{"compound": "Sc2Te5O13", "space_group": "P-1", "method": "HSE06+D3", "V/N [A^3/atom]": 13.7}
{"compound": "zinc gallate spinel", "method": "G₀W₀@r2SCAN", "calculated E_g,dir − E_g (G0W0, no excitonic effects) [eV]": 0.25}
{"compound": "La2NF", "space_group": "R-3m", "method": "r2SCAN meta-GGA", "formation energy [eV atom⁻¹]": -2.27}
{"compound": "Ba2Sb2O7", "space_group": "P-1", "method": "DD-r2SCANH with spin-orbit coupling", "minimum direct energy gap less the fundamental gap with the dielectric-dependent hybrid DD-r²SCANH [eV]": 0.08}
{"compound": "Sc3PtGe3", "space_group": "C2/m", "method": "r2SCAN meta-GGA", "formation energy [eV atom⁻¹]": -0.99}
{"compound": "Sm3GaO6", "space_group": "Cmc2_1", "method": "HSE06 hybrid DFT", "formation energy [eV atom⁻¹]": -3.21}
{"compound": "RbTlS4", "space_group": "P1", "system": "(1-10) face", "method": "r2SCAN+rVV10", "remark": "perhaps lowered by a distortion", "surface energy σ [J m-2]": 0.26}
{"compound": "Ca2ZnGa3", "space_group": "Cm", "system": "F interstitial defect", "method": "r2SCAN meta-GGA", "E_b of one added F atom [eV]": 4.09, "lattice volume expansion due to a single fluorine interstitial [Å³]": 12.5, "change in the cell's net magnetic moment due to a single fluorine interstitial [Bohr magnetons]": 0.00}